Within r²SCAN, interstitial H (charge +1) in Ga₂O₃ (amorphous) (remark: not checked against measurements; a learned potential made the glass; without the cell's charged background, about 0.2 eV higher per unit of positive charge; with the core hole its sign may differ; some sites include a lasting rearrangement of the glass) is found to have a site-averaged initial-state chemical shift of the O 1s binding energy (mean for O up to 4 Å from the defect, OH groups excluded, relative to their own defect-free values, 16 defect sites) of 0.12 eV, a minimum over 16 defect sites of the mean initial-state O 1s core-level binding-energy shift of non-hydroxyl O atoms within 4 Å of the defect, relative to the same atoms without the defect of -0.04 eV and an initial-state O 1s binding energy shift (averaged over non-hydroxyl O within 4 Å of the defect, relative to the same atoms in the defect-free structure, maximum of 16 sites) of 0.20 eV.
An O atom (bonded to 1 In, 1 Ga and 2 Zn; 3.15 Å from the defect) at an O vacancy (charge 0; the missing O was bonded to 1 In, 1 Ga and 1 Zn; nearest metals In at 1.4 Å, Ga at 1.6 Å, Zn at 2.3 Å, Zn at 2.8 Å and Zn at 3.0 Å) in InGaZnO₄ (amorphous) was studied in r²SCAN (remark: not checked against measurements; a learned potential made the glass; with the core hole its sign may differ), where its initial-state ΔBE(O 1s) vs. the O mean in the defect-free film equals 0.38 eV and its initial-state O 1s core-level shift (CLS) from the same atom's binding energy in the pristine structure equals 0.02 eV.
Within r²SCAN, an O atom (bonded to 2 In and 2 Ga; 3.22 Å from the defect) at an O vacancy (charge 0; the missing O was bonded to 3 In; nearest metals In at 1.8 Å, In at 2.0 Å, In at 2.6 Å, Ga at 3.4 Å and Ga at 4.0 Å) in a-InGaZnO (In:Ga:Zn = 1:2:1) (remark: not checked against measurements; a learned potential made the glass; includes a lasting rearrangement of the glass; with the core hole its sign may differ) is found to have an initial-state ΔBE(O 1s) vs. the O mean in the defect-free film of -0.39 eV and an initial-state O 1s core-level shift (CLS) from the same atom's binding energy in the pristine structure of -0.30 eV.
An O atom (bonded to 2 In and 1 Ga; 3.86 Å from the defect) at an O vacancy holding two H (charge +2; as one H on metal and a hydroxyl; the missing O was bonded to 1 In and 3 Ga; nearest metals Ga at 1.9 Å, Ga at 2.2 Å, Ga at 2.3 Å, In at 2.5 Å and Ga at 3.6 Å) in amorphous In-Ga oxide (In:Ga = 1:5) was studied in r²SCAN (remark: not checked against measurements; a learned potential made the glass; without the cell's charged background, about 0.2 eV higher per unit of positive charge; with the core hole its sign may differ), where its initial-state ΔBE(O 1s) vs. the O mean in the defect-free film equals 0.03 eV and its initial-state O 1s core-level shift (CLS) from the same atom's binding energy in the pristine structure equals 0.33 eV.
An O atom (bonded to 3 Ga and 1 Zn; 2.75 Å from the defect) at an O vacancy (charge +2; the missing O was bonded to 2 Ga and 2 Zn; nearest metals Ga at 2.2 Å, Ga at 2.4 Å, Zn at 2.5 Å, Zn at 2.7 Å and Ga at 3.0 Å) in amorphous gallium-zinc oxide (5:1 Ga:Zn) was studied in r²SCAN (remark: not checked against measurements; a learned potential made the glass; includes a lasting rearrangement of the glass; without the cell's charged background, about 0.2 eV higher per unit of positive charge; with the core hole its sign may differ), where its initial-state ΔBE(O 1s) vs. the O mean in the defect-free film equals 1.01 eV and its initial-state O 1s core-level shift (CLS) from the same atom's binding energy in the pristine structure equals 0.28 eV.
Within r²SCAN, an O atom (bonded to 2 In, 1 Ga and 1 Zn; 2.94 Å from the defect) at interstitial H (charge +1; as a hydroxyl; nearest metals Ga at 2.5 Å, In at 2.5 Å, In at 2.5 Å, Zn at 2.7 Å and In at 3.3 Å) in a-InGaZnO (In:Ga:Zn = 4:1:1) (remark: not checked against measurements; a learned potential made the glass; without the cell's charged background, about 0.2 eV higher per unit of positive charge; with the core hole its sign may differ) is found to have an initial-state ΔBE(O 1s) vs. the O mean in the defect-free film of 0.07 eV and an initial-state O 1s core-level shift (CLS) from the same atom's binding energy in the pristine structure of 0.08 eV.
Within r²SCAN, an O atom (bonded to 3 In and 1 Ga; 3.78 Å from the defect) at interstitial H (charge -1; as H on metal; nearest metals Zn at 1.8 Å, In at 1.8 Å, Ga at 2.3 Å, Zn at 2.6 Å and In at 3.5 Å) in a-InGaZnO (In:Ga:Zn = 3:1:2) (remark: not checked against measurements; a learned potential made the glass; usually not the lowest form at this charge; without the cell's charged background, about 0.2 eV higher per unit of positive charge; with the core hole its sign may differ) is found to have an initial-state ΔBE(O 1s) vs. the O mean in the defect-free film of 0.02 eV and an initial-state O 1s core-level shift (CLS) from the same atom's binding energy in the pristine structure of 0.03 eV.
An O atom (bonded to 1 In, 1 Ga and 1 Zn; 2.90 Å from the defect) at an O vacancy (charge 0; the missing O was bonded to 1 In and 2 Ga; nearest metals Ga at 1.5 Å, Ga at 1.6 Å, In at 2.3 Å, Zn at 3.1 Å and Ga at 3.4 Å) in a-InGaZnO (In:Ga:Zn = 1:1:2) was studied in r²SCAN (remark: not checked against measurements; a learned potential made the glass; with the core hole its sign may differ), where its initial-state ΔBE(O 1s) vs. the O mean in the defect-free film equals -0.12 eV and its initial-state O 1s core-level shift (CLS) from the same atom's binding energy in the pristine structure equals -0.10 eV.
An O atom (bonded to 4 In; 3.97 Å from the defect) at interstitial H (charge -1; as a hydroxyl; nearest metals In at 2.4 Å, In at 2.5 Å, In at 2.5 Å, In at 2.6 Å and In at 3.1 Å) in a-InGaZnO (In:Ga:Zn = 10:1:1) was studied in r²SCAN (remark: not checked against measurements; a learned potential made the glass; it may ionize in a larger cell; metals trap two of the electrons, and in HSE06 such forms are almost never as stable as charge +1; includes a lasting rearrangement of the glass; without the cell's charged background, about 0.2 eV higher per unit of positive charge; with the core hole its sign may differ), where its initial-state ΔBE(O 1s) vs. the O mean in the defect-free film equals -0.08 eV and its initial-state O 1s core-level shift (CLS) from the same atom's binding energy in the pristine structure equals 0.14 eV.
Within r²SCAN, an O atom (neighbours Ga at 1.85 Å (which has 4 O), Ga at 1.87 Å (4 O), Zn at 1.97 Å (5 O); 2.51 Å from the defect) at interstitial H (charge -1; as H on metal; nearest metals Ga at 1.6 Å, Zn at 2.5 Å, Ga at 2.7 Å, In at 2.9 Å and In at 3.3 Å) in a-InGaZnO (In:Ga:Zn = 1:4:1) (remark: not checked against measurements; a learned potential made the glass; usually not the lowest form at this charge; without the cell's charged background, about 0.2 eV higher per unit of positive charge; with the core hole its sign may differ) is found to have an initial-state ΔBE(O 1s) vs. the O mean in the defect-free film of 0.24 eV and an initial-state O 1s core-level shift (CLS) from the same atom's binding energy in the pristine structure of -1.08 eV.
Within r²SCAN, an O atom (bonded to 1 Ga and 3 Zn; 2.68 Å from the defect) at an O vacancy (charge 0; the missing O was bonded to 1 Ga and 2 Zn; nearest metals Zn at 1.4 Å, Ga at 1.5 Å, Zn at 2.2 Å, Ga at 3.2 Å and Ga at 3.5 Å) in amorphous Ga-Zn oxide (Ga:Zn = 1:2) (remark: not checked against measurements; a learned potential made the glass; with the core hole its sign may differ) is found to have an initial-state ΔBE(O 1s) vs. the O mean in the defect-free film of 0.22 eV and an initial-state O 1s core-level shift (CLS) from the same atom's binding energy in the pristine structure of 0.21 eV.
An O atom (bonded to 4 In; 2.63 Å from the defect) at an O vacancy (charge +2; the missing O was bonded to 3 In; nearest metals In at 2.2 Å, In at 2.2 Å, In at 2.8 Å, In at 3.3 Å and In at 3.6 Å) in amorphous indium-zinc oxide (2:1 In:Zn) was studied in r²SCAN (remark: not checked against measurements; a learned potential made the glass; includes a lasting rearrangement of the glass; without the cell's charged background, about 0.2 eV higher per unit of positive charge; with the core hole its sign may differ), where its initial-state ΔBE(O 1s) vs. the O mean in the defect-free film equals 0.95 eV and its initial-state O 1s core-level shift (CLS) from the same atom's binding energy in the pristine structure equals 0.26 eV.
Within r²SCAN, an O atom (bonded to 2 In and 2 Zn; 2.70 Å from the defect) at an O vacancy holding two H (charge 0; as two H on metals; the missing O was bonded to 2 In and 2 Zn; nearest metals Zn at 1.9 Å, In at 2.1 Å, In at 2.2 Å, Zn at 3.0 Å and Zn at 3.3 Å) in amorphous In-Zn oxide (In:Zn = 1:2) (remark: not checked against measurements; a learned potential made the glass; with the core hole its sign may differ) is found to have an initial-state ΔBE(O 1s) vs. the O mean in the defect-free film of 0.19 eV and an initial-state O 1s core-level shift (CLS) from the same atom's binding energy in the pristine structure of 0.12 eV.
Within r²SCAN, an O atom (bonded to 3 In and 1 Zn; 2.89 Å from the defect) at an O vacancy holding two H (charge 0; as two H on metals; the missing O was bonded to 1 In and 2 Zn; nearest metals Zn at 2.2 Å, In at 2.2 Å, Zn at 2.4 Å, In at 2.9 Å and Zn at 3.2 Å) in a-InGaZnO (In:Ga:Zn = 2:1:3) (remark: not checked against measurements; a learned potential made the glass; with the core hole its sign may differ) is found to have an initial-state ΔBE(O 1s) vs. the O mean in the defect-free film of 0.06 eV and an initial-state O 1s core-level shift (CLS) from the same atom's binding energy in the pristine structure of 0.12 eV.
Within r²SCAN, an O atom (bonded to 2 Ga and 1 Zn; 3.08 Å from the defect) at interstitial H (charge -1; as H on metal; nearest metals Zn at 1.7 Å, Zn at 2.0 Å, Zn at 2.2 Å, Zn at 3.0 Å and Ga at 3.2 Å) in amorphous Ga-Zn oxide (Ga:Zn = 1:5) (remark: not checked against measurements; a learned potential made the glass; usually not the lowest form at this charge; without the cell's charged background, about 0.2 eV higher per unit of positive charge; with the core hole its sign may differ) is found to have an initial-state ΔBE(O 1s) vs. the O mean in the defect-free film of 0.16 eV and an initial-state O 1s core-level shift (CLS) from the same atom's binding energy in the pristine structure of -0.04 eV.
Within r²SCAN, an O atom (neighbours Ga at 1.87 Å (which has 4 O), Zn at 1.92 Å (4 O), In at 2.10 Å (5 O), Zn at 2.31 Å (4 O)) in a-InGaZnO (In:Ga:Zn = 3:1:1) (sample 3, generated by quenching, no defect introduced) (remark: not checked against measurements; a learned potential made the glass) is found to have an initial-state ΔBE(O 1s) vs. the O mean in the defect-free film of 0.50 eV.
An O atom (neighbours Ga at 1.81 Å (which has 4 O), Ga at 1.85 Å (4 O), Zn at 1.95 Å (4 O)) in a-InGaZnO (In:Ga:Zn = 2:1:2) (sample 1, generated by quenching, no defect introduced) was studied in r²SCAN (remark: not checked against measurements; a learned potential made the glass), where its initial-state ΔBE(O 1s) vs. the O mean in the defect-free film equals 0.07 eV.
An O atom (bonded to 2 In and 1 Ga; 2.31 Å from the defect) at an O vacancy holding one H (charge -1; as H on metal; the missing O was bonded to 3 In and 1 Ga; nearest metals Ga at 1.6 Å, In at 1.7 Å, In at 2.3 Å, In at 2.5 Å and Ga at 3.7 Å) in a-InGaZnO (In:Ga:Zn = 3:2:1) was studied in r²SCAN (remark: not checked against measurements; a learned potential made the glass; it may ionize in a larger cell; metals trap two of the electrons, and in HSE06 such forms are almost never as stable as charge +1; without the cell's charged background, about 0.2 eV higher per unit of positive charge; with the core hole its sign may differ), where its initial-state ΔBE(O 1s) vs. the O mean in the defect-free film equals 0.10 eV and its initial-state O 1s core-level shift (CLS) from the same atom's binding energy in the pristine structure equals -0.36 eV.
An O atom (bonded to 2 In and 1 Ga; to 2 In and 2 Ga without the defect; 2.04 Å from the defect) at an O vacancy (charge +2; the missing O was bonded to 2 In, 1 Ga and 1 Zn; nearest metals Zn at 2.0 Å, In at 2.3 Å, In at 2.4 Å, Ga at 2.5 Å and Ga at 2.7 Å) in a-InGaZnO (In:Ga:Zn = 4:2:3) was studied in r²SCAN (remark: not checked against measurements; a learned potential made the glass; without the cell's charged background, about 0.2 eV higher per unit of positive charge; with the core hole its sign may differ), where its initial-state ΔBE(O 1s) vs. the O mean in the defect-free film equals 0.13 eV and its initial-state O 1s core-level shift (CLS) from the same atom's binding energy in the pristine structure equals 0.23 eV.
An O atom (bonded to 3 In; 3.92 Å from the defect) at interstitial H (charge -1; as H on metal; nearest metals In at 2.0 Å, In at 2.0 Å, In at 2.6 Å, In at 2.8 Å and In at 3.4 Å) in In₂O₃ (amorphous) was studied in r²SCAN (remark: not checked against measurements; a learned potential made the glass; usually not the lowest form at this charge; without the cell's charged background, about 0.2 eV higher per unit of positive charge; with the core hole its sign may differ), where its initial-state ΔBE(O 1s) vs. the O mean in the defect-free film equals -0.05 eV and its initial-state O 1s core-level shift (CLS) from the same atom's binding energy in the pristine structure equals -0.03 eV.
An O atom (bonded to 2 Ga and 1 Zn; 3.76 Å from the defect) at interstitial H (charge -1; as a hydroxyl; nearest metals Ga at 2.4 Å, Zn at 2.4 Å, Ga at 2.7 Å, Ga at 2.9 Å and Ga at 2.9 Å) in amorphous gallium-zinc oxide (2:1 Ga:Zn) was studied in r²SCAN (remark: not checked against measurements; a learned potential made the glass; metals trap two of the electrons, and in HSE06 such forms are almost never as stable as charge +1; includes a lasting rearrangement of the glass; without the cell's charged background, about 0.2 eV higher per unit of positive charge; with the core hole its sign may differ), where its initial-state ΔBE(O 1s) vs. the O mean in the defect-free film equals -0.46 eV and its initial-state O 1s core-level shift (CLS) from the same atom's binding energy in the pristine structure equals -0.52 eV.
Within r²SCAN, an O atom (bonded to 2 In and 2 Ga; 4.00 Å from the defect) at interstitial H (charge +1; as a hydroxyl; nearest metals Ga at 2.4 Å, Zn at 2.8 Å, In at 2.8 Å, In at 3.4 Å and In at 3.5 Å) in amorphous In-Ga-Zn oxide (In:Ga:Zn = 2:3:1) (remark: not checked against measurements; a learned potential made the glass; without the cell's charged background, about 0.2 eV higher per unit of positive charge; with the core hole its sign may differ) is found to have an initial-state ΔBE(O 1s) vs. the O mean in the defect-free film of -0.16 eV and an initial-state O 1s core-level shift (CLS) from the same atom's binding energy in the pristine structure of 0.07 eV.
Within r²SCAN, an O atom (bonded to 2 In and 1 Zn; to 2 In and 2 Zn without the defect; 2.13 Å from the defect) at an O vacancy (charge +2; the missing O was bonded to 1 In and 3 Zn; nearest metals In at 1.6 Å, Zn at 2.5 Å, Zn at 2.5 Å, Zn at 2.7 Å and Ga at 3.0 Å) in a-InGaZnO (In:Ga:Zn = 1:1:4) (remark: not checked against measurements; a learned potential made the glass; without the cell's charged background, about 0.2 eV higher per unit of positive charge; with the core hole its sign may differ) is found to have an initial-state ΔBE(O 1s) vs. the O mean in the defect-free film of -0.06 eV and an initial-state O 1s core-level shift (CLS) from the same atom's binding energy in the pristine structure of 0.15 eV.
The model's only O atom bonded to two Zn, one Ga and one Hf in the amorphous InGaZnO4 in a stack of a-HfO₂/a-InGaZnO₄ stack was studied in PBEsol on HSE06 geometries (remark: atoms' shifts narrowly missed their lab check; one small model of the interface), where its initial-state O 1s binding energy minus the mean value inside amorphous InGaZnO₄ equals 0.09 eV.